Calculated properties

## RaMn2F6 in P-31m, no. 162
r2SCAN+U results
electron effective mass: 0.50 mₑ

## Mg2GaVN4 in Pmn21, no. 31
DFT (r2SCAN) results
electron effective mass: 3.70 mₑ